* Sr3Ag2Sn2 [Pbcm]: r2SCAN meta-GGA states at Fermi level with spin-orbit coupling 0.05 per eV per atom
* ErAuAl [Pnma]: r2SCAN meta-GGA states at Fermi level with spin-orbit coupling 0.50 per eV per atom
* CaIr2In3 [Cmcm]: r2SCAN meta-GGA states at Fermi level with spin-orbit coupling 0.54 per eV per atom
* TiTaAuC [R3m]: r2SCAN meta-GGA states at Fermi level with spin-orbit coupling 0.25 per eV per atom
* CaScTiIr2 [I-4m2]: r2SCAN meta-GGA states at Fermi level with spin-orbit coupling 0.57 per eV per atom, cohesive energy with spin-orbit coupling 5.45 eV/atom
* Y8Sn5Bi [I-4]: r2SCAN meta-GGA states at Fermi level with spin-orbit coupling 0.67 per eV per atom
* YNiHf2N4 [Cmcm]: r2SCAN meta-GGA states at Fermi level with spin-orbit coupling 0.21 per eV per atom, cohesive energy with spin-orbit coupling 6.52 eV/atom
* Ba4AuGa [P4/mmm]: r²SCAN+rVV10 states at Fermi level with spin-orbit coupling 0.77 per eV per atom
* NaPt2Ga2 [P4/mbm]: r2SCAN meta-GGA states at Fermi level with spin-orbit coupling 0.26 per eV per atom
* Ta5Al3 [Cmmm]: r2SCAN meta-GGA states at Fermi level with spin-orbit coupling 0.57 per eV per atom, cohesive energy with spin-orbit coupling 6.28 eV/atom
* Hf2Cu2Al3 [Cmcm]: r2SCAN meta-GGA states at Fermi level with spin-orbit coupling 0.43 per eV per atom, cohesive energy with spin-orbit coupling 4.72 eV/atom
* Cu4AuSi [Imma]: r2SCAN meta-GGA states at Fermi level with spin-orbit coupling 0.30 per eV per atom
* HfNi4Rh [F-43m]: r2SCAN meta-GGA states at Fermi level with spin-orbit coupling 0.76 per eV per atom, cohesive energy with spin-orbit coupling 5.32 eV/atom
* Sc6Zn5Sn [Cmmm]: r2SCAN meta-GGA states at Fermi level with spin-orbit coupling 0.77 per eV per atom
* Ca2RhHfO6 [P21/c]: r2SCAN meta-GGA states at Fermi level with spin-orbit coupling 0.18 per eV per atom, cohesive energy with spin-orbit coupling 6.00 eV/atom
* NpMn2Ge2 [I4/mmm]: r2SCAN meta-GGA states at Fermi level with spin-orbit coupling 0.28 per eV per atom
* Ac3ZnGe [C2/m]: r2SCAN meta-GGA states at Fermi level with spin-orbit coupling 0.78 per eV per atom
* CrMn2Pt [I4/mmm]: r2SCAN meta-GGA states at Fermi level with spin-orbit coupling 0.42 per eV per atom, cohesive energy with spin-orbit coupling 4.21 eV/atom
* V2WCr [Immm]: r2SCAN meta-GGA states at Fermi level with spin-orbit coupling 0.95 per eV per atom, cohesive energy with spin-orbit coupling 5.08 eV/atom
* SrZn2Sb2 [P-3m1]: r²SCAN+rVV10 states at Fermi level with spin-orbit coupling 0.013 per eV per atom
* Ag3Au8In2 [Cmmm]: r2SCAN meta-GGA states at Fermi level with spin-orbit coupling 0.28 per eV per atom
* YbP5 [P21/m]: r2SCAN meta-GGA states at Fermi level with spin-orbit coupling 0.82 per eV per atom
* HfPd2Zn [I4/mmm]: r2SCAN meta-GGA states at Fermi level with spin-orbit coupling 0.29 per eV per atom
* La5Sn2 [C2/c]: r2SCAN meta-GGA states at Fermi level with spin-orbit coupling 1.00 per eV per atom
* Mg5HfIn6 [Immm]: r2SCAN meta-GGA states at Fermi level with spin-orbit coupling 0.40 per eV per atom
* Ba5Ga2Bi [I4/mcm]: r2SCAN meta-GGA states at Fermi level with spin-orbit coupling 0.44 per eV per atom
* YAu6Al [C2/m]: r2SCAN meta-GGA states at Fermi level with spin-orbit coupling 0.29 per eV per atom
* Hf2Ti4In3 [C2/m]: r2SCAN meta-GGA states at Fermi level with spin-orbit coupling 0.49 per eV per atom
* Y2Pt6B [P-3m1]: r2SCAN meta-GGA states at Fermi level with spin-orbit coupling 0.17 per eV per atom, cohesive energy with spin-orbit coupling 5.98 eV/atom
* FeNi5Ir6 [Immm]: r2SCAN meta-GGA states at Fermi level with spin-orbit coupling 0.89 per eV per atom, cohesive energy with spin-orbit coupling 5.49 eV/atom
* Hf4FeCu [P4/mmm]: r2SCAN meta-GGA states at Fermi level with spin-orbit coupling 0.71 per eV per atom, cohesive energy with spin-orbit coupling 5.51 eV/atom
* Co5IrGa6 [Cmmm]: r2SCAN meta-GGA states at Fermi level with spin-orbit coupling 0.28 per eV per atom